We ran DD-PBE0 on HSE06 geometries on the Zrᵢ defect in Si-I (charge +2, spin 1, about C3v symmetry, nucleus: Si with 4 Si at 2.34 to 2.46 Å and 1 Zr at 2.85 Å, 2.85 Å from the atom with the most spin, mean of 3 alike) and found that its Voronoi spin population of the atom is 0.118 electrons.